DFT (PBEsol) run on orthorhombic BaSr5TiO8 [Immm], far configuration finished: pair interaction energy (negative = attractive) = -0.054 eV
hybrid DFT (HSE06) run on Nb9Te16Se2 [Cm], far pair (remark: doubtful: it includes the strain energy of another functional's geometry) finished: pair interaction energy (negative = attractive) = -0.096 eV
PBEsol+D3(BJ) run on monoclinic Cd3Zn6Se3AsTe5 [Cm], far configuration (remark: doubtful: it includes the strain energy of another functional's geometry) finished: pair interaction energy (negative = attractive) = -0.005 eV
PBEsol+D3(BJ) run on Mg8PSe7 [Imma], middle pair (remark: doubtful: it includes the strain energy of another functional's geometry) finished: pair interaction energy (negative = attractive) = -0.048 eV
DFT (PBEsol) run on TlPb5Sn2S4Se4 [P1], middle pair finished: pair interaction energy (negative = attractive) = 0.032 eV
DFT (r2SCAN) run on tetragonal YHf5In8 [P4/mbm], far configuration (remark: doubtful: the result may have an error that comes from the set-up or the analysis) finished: pair interaction energy (negative = attractive) = 0.008 eV
DFT (r2SCAN) run on trigonal Ga3B15P16O2 [P3], far configuration (remark: doubtful: the cells may differ in a second way, such as a distortion that only some of them made, so their differences needn't come from the stated change) finished: pair interaction energy (negative = attractive) = -1.473 eV
PET-OMAD-S+D3(BJ) (machine-learned potential) run on orthorhombic GaAl5GeBN8 [Fmm2], far configuration finished: pair interaction energy (negative = attractive) = 1.665 eV
DFT-LDA run on triclinic In7SnAs5Sb [P1], closely spaced impurity pair (remark: doubtful: it includes the strain energy of another functional's geometry) finished: pair interaction energy (negative = attractive) = -0.066 eV
PET-OMat-S (machine-learned potential) run on Co25Pb2 [R-3m], far pair finished: pair interaction energy (negative = attractive) = -0.078 eV
vdW-DF-cx run on trigonal Cd5InHg2Zn4S12 [P3m1], middle dopant–dopant configuration (remark: doubtful: it includes the strain energy of another functional's geometry) finished: pair interaction energy (negative = attractive) = 0.045 eV
HSE03 run on triclinic Zr6Si2O15F [P1], middle dopant–dopant configuration (remark: doubtful: it includes the strain energy of another functional's geometry) finished: pair interaction energy (negative = attractive) = -0.170 eV